crystal; space group; system; method; remark; result; experiment
Sb3P; P-1; -; rVV10; -; volume 30.3 Å³/atom; -
PbHg2ZnS4; R3m; -; PET-OMat-S (machine-learned potential); -; formation energy -0.32 eV/atom; -
MnFeGa; I4mm; -; r2SCAN; doubtful; formation energy -0.08 eV/atom; -
Rh3Au; Pm-3m; -; LDA+SOC; doubtful: it includes the strain energy of another functional's geometry; energy of mixing from Au and Rh in the Fm-3m structure 182.0 meV/atom; -
IrInO4; P2_1/c; -; rMS-RPBEl; -; density of states within about 0.4 eV of the Fermi level 0.512 states/eV per atom; -
Ba2SiO4; I4/mmm; -; HSE06; -; computed smallest direct gap 4.804 eV; -
hydrogen (H); Pa-3; at 2 GPa; PBEsol+D3; doubtful: the pseudopotential, basis or grid may have caused an error; volume 6.4 Å³/atom; -
scheelite-type BaWO4; I41/a; -3% biaxial strain in the (001) plane; HSE06; -; computed band gap 6.39 eV; -
Ga4TeS3Se2; Cm; -; PBEsol; -; formation energy -0.56 eV/atom; -
Nb4W; P-1; -; HSE06; -; volume 17.4 Å³/atom; -
KNa2LaI6; R3; -; AM05; -; computed band gap 3.17 eV; -
Rb3TlCl4; I4/mmm; -1.5% biaxial strain in the (100) plane; r2SCAN; -; "lattice constant c 12.93 Å; density 3.634 g/cm³; mean distance to the nearest neighbour 3.216 Å; shortest distance from Tl to its first shell of neighbours 3.191 Å; longest distance from Tl to its first shell of neighbours 3.295 Å; strain normal to the (100) plane 0.419 %"; -
ordered Mg0.6Zn0.4S; R3m; on the lattice of Cd3Zn2S5; HSE06; -; computed smallest direct gap 3.339 eV; -
BaSrZnAsSb; Pm; -; evGW@r²SCAN; -; computed band gap 1.04 eV; -
ordered Ga0.2Sc0.8N; I-4; -; HISS; -; "hole mass (harmonic mean over directions) 3.072 m_e; shear modulus (Hill average) 55.68 GPa; Young's modulus (Hill average) 150.2 GPa; elastic constant C11 225.8 GPa; elastic constant C12 124.1 GPa; elastic constant C13 147.5 GPa"; -
LaYV2O8; I-4m2; at 6 GPa; PBEsol; -; computed band gap 2.96 eV; -
Ba2Tl2O5; Ima2; -; PBEsol; without LO-TO splitting; highest zone-center phonon frequency 551 cm-1; -
Nb2PtAl3; P6_3/mmc; on the lattice of Nb2NiAl3; r²SCAN+rVV10; -; computed band gap 0.00 eV; -
LaSO3Cl; P2_1/m; -; PBEsol; -; static dielectric constant 9.2; -
K2VCl3F; Immm; -; HSE06; not the ground state; volume 23.9 Å³/atom; -
VClBr3; Pmn21; at 3 GPa; rVV10; without LO-TO splitting; highest zone-center phonon frequency 456 cm-1; -
LuScAl4S8; C2/m; -; PET-MAD-S 1.6 (machine-learned potential); without LO-TO splitting; highest zone-center phonon frequency 377 cm-1; -
ordered Zn0.25Cd0.75Te; P3m1; -; DD-RSH-CAM+SOC; -; computed band gap 1.58 eV; -
ScPtNiSn; F-43m; -; MS2; -; formation energy -0.75 eV/atom; -
InGaPAs; Pmm2; -2.4% uniaxial strain along [001]; r2SCAN; -; "longest distance from Ga to its first shell of neighbours 2.460 Å; mean transverse strain 0.832 %"; -
Lu3As2Bi; P-3m1; -; HSE06; -; density of states within about 0.2 eV of the Fermi level 0.151 states/eV per atom; -
MgH2CdO2Cl2; P3m1; -; PBEsol; -; formation energy -1.50 eV/atom; -
Li2SiSe3; Imm2; -; PBEsol; without LO-TO splitting; highest zone-center phonon frequency 474 cm-1; -
NaAlSi; P6_3/mmc; -; vdW-DF; -; computed smallest direct gap 0.820 eV; -
Ba2Pt; R-3m; -; SevenNet-0 (machine-learned potential); -; volume 49.7 Å³/atom; -
WCo3Al2; P4/mmm; -; AM05; -; computed band gap 0.00 eV; -
disilicon dinitride oxide (Si2N2O); Cmc2_1; -; PBEsol; -; static dielectric constant 6.3; static permittivity 6.1 (orthorhombic, ceramic, sintered with Li2O additive)